First-principles data

formula, symmetry, system, functional, remark, result
orthorhombic CrTiTaC₃, "Imm2, orthorhombic", -, DFT-PBEsol, -, N(E) within ~0.2 eV of EF 0.539 states/eV per atom; spin polarization near EF 39.86 %; maximum site-projected spin moment 1.542 Bohr magnetons
monoclinic PdCr₂Te₄, "C2/m, monoclinic", -, DFT-PBEsol, not the ground state, N(E) within ~0.2 eV of EF 0.512 states/eV per atom; spin polarization near EF 19.43 %; maximum site-projected spin moment 2.840 Bohr magnetons
Cu2In, C2/m, -, DFT-PBEsol, -, N(E) within ~0.2 eV of EF 0.249 states/eV per atom
cubic HfIrCuIn, "F4̄3m, cubic", -, WC, -, N(E) within ~0.2 eV of EF 0.589 states/eV per atom; average Fermi velocity 4.469 10⁵ m/s
tetragonal SnGe₃C₆, "I4̄m2, tetragonal", -, DFT-PBEsol, -, N(E) within ~0.2 eV of EF 0.087 states/eV per atom
trigonal NbWCN, "P3m1, trigonal", -, LAK, -, N(E) within ~0.2 eV of EF 0.438 states/eV per atom
ZrIrGa5, P4/mmm, -, DFT-r2SCAN, -, N(E) within ~0.2 eV of EF 0.340 states/eV per atom
rhombohedral ScPd₂Ga₄, "R3̄m, rhombohedral", -1% uniaxial strain along [11-20], DFT-PBEsol, -, N(E) within ~0.2 eV of EF 0.335 states/eV per atom; E_strain 0.586 meV per atom; σ_uniaxial (tensile > 0) -1.136 GPa
tetragonal V₅MoC₄, "P4/m, tetragonal", -, BLYP, -, N(E) within ~0.2 eV of EF 0.502 states/eV per atom
rhombohedral PdNi₃GeSi₃, "R3, rhombohedral", -2% uniaxial strain along [11-20], DFT-PBEsol, -, N(E) within ~0.2 eV of EF 0.357 states/eV per atom; E_strain 1.673 meV per atom; σ_uniaxial (tensile > 0) -2.200 GPa
monoclinic Nb₂NiPt, "P2/m, monoclinic", -, MS2, -, N(E) within ~0.2 eV of EF 0.953 states/eV per atom
tetragonal V₃MoC₄, "P4/mmm, tetragonal", -, DFT (LDA), -, N(E) within ~0.2 eV of EF 0.555 states/eV per atom
rhombohedral Pt₂Pb₃Se₃Te₂, "R3̄m, rhombohedral", -, DFT-PBEsol, -, N(E) within ~0.2 eV of EF 0.502 states/eV per atom
orthorhombic RuPtCu₂Al₂, "Fmm2, orthorhombic", -, TM, -, N(E) within ~0.2 eV of EF 0.519 states/eV per atom
CrIr2Rh, P4/mmm, -, revTPSS, -, N(E) within ~0.2 eV of EF 0.769 states/eV per atom; average Fermi velocity 5.311 10⁵ m/s; spin polarization near EF 41.29 %; maximum site-projected spin moment 1.955 Bohr magnetons
orthorhombic In₃Ga₂N₃Sb₂, "Imm2, orthorhombic", -, DFT-r2SCAN, -, N(E) within ~0.2 eV of EF 0.183 states/eV per atom
orthorhombic Pd₂CuAuZn, "Cmcm, orthorhombic", on the lattice of Pd2AgAuZn, HSE12s, -, N(E) within ~0.2 eV of EF 0.225 states/eV per atom
tetragonal Sc₅CoGa₄, "P4/mmm, tetragonal", -, MS-PBEl, -, N(E) within ~0.2 eV of EF 0.381 states/eV per atom; spin polarization near EF 17.35 %; maximum site-projected spin moment 1.306 Bohr magnetons
rhombohedral W₃Ru₂, "R3̄m, rhombohedral", -, DFT-HSE06, -, N(E) within ~0.2 eV of EF 0.538 states/eV per atom
rhombohedral In₂Al₂As₃Sb, "R3m, rhombohedral", on the lattice of In2Al2P3Sb, DFT (LDA), -, N(E) within ~0.2 eV of EF 0.042 states/eV per atom
B8 aluminium phosphide, -, -0.75% biaxial strain in the (11-20) plane, DFT-HSE06, -, N(E) within ~0.2 eV of EF 0.083 states/eV per atom; E_strain 1.300 meV per atom; average of the two in-plane principal stresses (tension taken as positive) -1.753 GPa
tetragonal CoFe₃Ni₄, "P4/mmm, tetragonal", -, SOGGA, -, N(E) within ~0.2 eV of EF 0.751 states/eV per atom; spin polarization near EF -45.10 %; maximum site-projected spin moment 2.523 Bohr magnetons
TaCoNiGa, F-43m, on the lattice of TaCoNiAl, MS2, -, N(E) within ~0.2 eV of EF 0.638 states/eV per atom; average Fermi velocity 3.034 10⁵ m/s; spin polarization near EF -60.52 %; maximum site-projected spin moment 1.213 Bohr magnetons
cubic NbMoRuCo, "F4̄3m, cubic", +1.2% uniaxial strain along [111], DFT-PBEsol, doubtful, N(E) within ~0.2 eV of EF 1.543 states/eV per atom; orbital magnetic moment μL of the most magnetic species 0.039 Bohr magnetons; σ_uniaxial (tensile > 0) 1.123 GPa
SrCu4Ge3, P4/mmm, on the lattice of SrAg4Ge3, DFT-HSE06, -, N(E) within ~0.2 eV of EF 0.355 states/eV per atom
tetragonal NiAuIn₄, "P4/mmm, tetragonal", -, DFT-PBEsol, -, N(E) within ~0.2 eV of EF 0.359 states/eV per atom
2H-NbS2, P63/mmc, -1% uniaxial strain along [11-20], r2SCAN+rVV10, -, N(E) within ~0.2 eV of EF 0.867 states/eV per atom
orthorhombic FePtNi₃, "Cmcm, orthorhombic", -, SOGGA, -, N(E) within ~0.2 eV of EF 0.987 states/eV per atom; spin polarization near EF -52.54 %; maximum site-projected spin moment 2.865 Bohr magnetons
orthorhombic NbV₂Sn₆, "C222, orthorhombic", -, SOGGA, -, N(E) within ~0.2 eV of EF 0.650 states/eV per atom; spin polarization near EF 33.90 %; maximum site-projected spin moment 0.841 Bohr magnetons
tetragonal Ta₂Cu₃, "P4/nmm, tetragonal", -, SCAN, -, N(E) within ~0.2 eV of EF 0.701 states/eV per atom
tetragonal Mn₇Cr, "I4/mmm, tetragonal", -, DFT-PBEsol, -, N(E) within ~0.2 eV of EF 1.788 states/eV per atom; spin polarization near EF 46.17 %; maximum site-projected spin moment 1.541 Bohr magnetons
tetragonal Pd₆AuCu, "P4/mmm, tetragonal", "+2.4% uniaxial strain along [001], other dimensions held", DFT-HSE06, -, N(E) within ~0.2 eV of EF 0.776 states/eV per atom